DFT results

## Cs2TlRhCl6 (space group Fm-3m)
PET-OMAD-S+D3(BJ) (machine-learned potential) results
bulk modulus: 28 GPa

## Mo2Fe3Co (space group P63/mmc)
MACE-MPA-0 (machine-learned potential) results
bulk modulus: 202 GPa

## Nb3W4Mo (space group I4/mmm, No. 139), ordered I4/mmm structure with 50% unlike-atom pairs
PET-OMat-S (machine-learned potential) results
bulk modulus: 240 GPa

## CrSn12 (space group Im-3, No. 204)
SevenNet-l3i5 (machine-learned potential) results
bulk modulus: 38 GPa